Computed values

We ran r2SCAN on Y4ScPd2Cd in #140 and found that its calculated VBM–CBM gap is 0.00 eV.

We ran r2SCAN+rVV10 on LiSbS in #129 and found that its total magnetic moment per atom is 0.00 μB/atom.

We ran r2SCAN on the (101) surface of Ca12Ag5In in Immm (remark: perhaps lowered by a distortion) and found that its surface formation energy is 0.64 J/m^2.

When Ti3Cd3O in #227 is calculated with PBEsol, the average volume per atom is 15.8 Å3/atom.